compound	system	theory	r_min(Cu–N), centre to ligand [Å]	largest Cu-N separation between central Cu and a ligand N [Å]	interatomic distance between the central copper atom and the oxygen atom of the ligand [Å]	intrinsic atomic orbital charge on the central Cu [e]	Q_Bader of the central Cu [e]
gaseous Cu(nacnac)(OH2)	nacnac: N,N'-dimethyl-2,4-pentanediiminato	PBE0-D3(BJ)	1.890	1.898	2.133	0.65	0.60